Simulation summary

DFT-r2SCAN predicts that BaNd2O4 (space group Pnma) has a theoretical density of 6.76 g/cm³ and a signed distance to the hull of all other phases (positive above) of -21 meV per atom.

DFT-r2SCAN predicts that NaBa4Al2B8O18Cl3 (space group P42nm) has a theoretical density of 3.66 g/cm³, a signed distance to the hull of all other phases (positive above) of -14 meV per atom and an E_coh of 6.28 eV atom⁻¹.

r2SCAN+rVV10 gives ordered SnTe0.25Se0.75 (space group Pm) a theoretical density of 6.07 g/cm³, a signed distance to the hull of all other phases (positive above) of 15 meV per atom and an E_coh of 3.45 eV atom⁻¹.

DFT-r2SCAN predicts that Sc2Mo3Ge4 (space group Pnma) has a theoretical density of 7.49 g/cm³, a signed distance to the hull of all other phases (positive above) of -90 meV per atom, an E_coh of 5.07 eV atom⁻¹ and an electronic density of states at the Fermi level N(E_F) of 0.34 per eV per atom.

DFT-r2SCAN gives La32N31Te (space group Pm-3m) a theoretical density of 6.80 g/cm³, a signed distance to the hull of all other phases (positive above) of 54 meV per atom, an E_coh of 5.81 eV atom⁻¹ and an electronic density of states at the Fermi level N(E_F) of 0.08 per eV per atom.

DFT-r2SCAN gives Ag2GeTeO6 (space group R3) a theoretical density of 6.60 g/cm³, a signed distance to the hull of all other phases (positive above) of -7 meV per atom and an E_coh of 3.92 eV atom⁻¹.

DFT-r2SCAN predicts that Ti6ON2 (space group Pnnm) has a theoretical density of 5.00 g/cm³, an E_coh of 6.13 eV atom⁻¹ and an electronic density of states at the Fermi level N(E_F) of 0.347 per eV per atom.

DFT-r2SCAN gives Ti2Nb5Mo4 (space group C2/m) a theoretical density of 8.49 g/cm³, a signed distance to the hull of all other phases (positive above) of 31 meV per atom, an E_coh of 5.90 eV atom⁻¹ and an electronic density of states at the Fermi level N(E_F) of 1.08 per eV per atom.